{"compound": "C2NaO2", "space_group": "C2/m", "method": "DFT (PBEsol)", "CBM effective mass [m_e]": 2.59}
{"compound": "H6IrRbSr", "space_group": "F-43m", "method": "r2SCAN meta-GGA", "CBM effective mass [m_e]": 0.67}
{"compound": "ClLi4N", "space_group": "R-3m", "system": "+1% biaxial strain in (0001), no Poisson relaxation", "method": "rev-vdW-DF2", "CBM effective mass [m_e]": 0.39}
{"compound": "BeMgSe4Zn2", "space_group": "R3m", "method": "r2SCAN meta-GGA", "CBM effective mass [m_e]": 0.17}
{"compound": "BeSb2Si", "space_group": "I-42d", "method": "SCAN+rVV10", "CBM effective mass [m_e]": 0.30}
{"compound": "HgMgO2", "space_group": "C2/c", "method": "DFT (PBEsol)", "CBM effective mass [m_e]": 0.48}
{"compound": "O6SiSnZn2", "space_group": "R3", "method": "r2SCAN+D3(BJ)-ATM", "CBM effective mass [m_e]": 0.28}
{"compound": "N2NaTa", "space_group": "R-3m", "method": "rSCAN", "CBM effective mass [m_e]": 0.61}
{"compound": "LiTaRuSi", "space_group": "F-43m", "method": "HLE17", "CBM effective mass [m_e]": 0.33}
{"compound": "LaNaTe2", "space_group": "R-3m", "method": "WC", "CBM effective mass [m_e]": 0.51}
{"compound": "Cd3Mg2S4Se", "space_group": "Cm", "method": "r2SCAN meta-GGA", "CBM effective mass [m_e]": 0.21}
{"compound": "O4SiZn2", "space_group": "I-42m", "method": "DFT-LDA", "CBM effective mass [m_e]": 0.36}